DFT results

[DFT-PBEsol] InSn3Te4 [P4/mmm], neutral V_In defect, 32 atoms/cell: density of electronic states g(E) within roughly 0.4 eV on either side of the Fermi level = 0.283 states/eV per atom